Al2GeGa5 in P3m1
functional: optB88-vdW
electronic DOS in a window of about ±0.2 eV centered on the Fermi energy: 0.315 states/eV per atom